{"formula": "tetragonal Fe2MnGeN", "sg": "I4/mcm, #140", "case": "(1 0 0) surface, 5.1 Å thick layer", "xc": "r2SCAN", "remark": "not the ground state", "computed band gap Eg [eV]": 0.00}
{"formula": "Li2TeCl6", "sg": "P-31m", "case": "sheet, 1 layer", "xc": "HISS+SOC", "computed band gap Eg [eV]": 3.88}
{"formula": "tetragonal CoGa2", "sg": "I4/mmm, #139", "xc": "HSE06", "computed band gap Eg [eV]": 0.00}
{"formula": "orthorhombic Rh5Ge2Si", "sg": "Pbam, #55", "case": "(1 0 0) surface, 8.1 Å thick layer", "xc": "HISS", "computed band gap Eg [eV]": 0.00}
{"formula": "hexagonal W3PN2", "sg": "P-62c, #190", "xc": "rSCAN", "computed band gap Eg [eV]": 0.00}
{"formula": "V3W3Mo2", "sg": "Immm", "case": "(100) surface, 4.6 Å film", "xc": "r2SCAN+rVV10+SOC", "computed band gap Eg [eV]": 0.00}
{"formula": "orthorhombic Co3PdNi", "sg": "Cmcm, #63", "xc": "LDA", "computed band gap Eg [eV]": 0.00}
{"formula": "MgGa12", "sg": "Im-3", "case": "(001) surface, 11.6 Å film", "xc": "HSE06", "computed band gap Eg [eV]": 0.00}
{"formula": "Pb2CdSTe2", "sg": "P-3m1", "case": "(11-20) surface, 6.5 Å film", "xc": "HSEsol", "computed band gap Eg [eV]": 0.98}
{"formula": "rhombohedral YGaO3", "sg": "R-3c, #167", "xc": "r2SCAN", "computed band gap Eg [eV]": 4.94}
{"formula": "BiSO3F", "sg": "P21/m", "case": "(010) surface, 3.5 Å film", "xc": "HSE06", "computed band gap Eg [eV]": 3.24}
{"formula": "Li2PbS2Se", "sg": "Cmc21", "xc": "MN12-SX", "computed band gap Eg [eV]": 2.21}
{"formula": "Mg2Cd3S5", "sg": "I-4m2", "case": "(100) surface, 6.1 Å film", "xc": "HSE12s", "computed band gap Eg [eV]": 3.10}
{"formula": "tetragonal Zr2SiGeO8", "sg": "I-4m2, #119", "xc": "PBEsol", "computed band gap Eg [eV]": 4.67}
{"formula": "monoclinic Ta3NbAs2P2", "sg": "Cm, #8", "xc": "BLYP", "computed band gap Eg [eV]": 0.00}
{"formula": "hexagonal Sc2CoAl3", "sg": "P6_3/mmc, #194", "case": "(10-10) surface, 13.6 Å thick layer", "xc": "PBEsol", "computed band gap Eg [eV]": 0.00}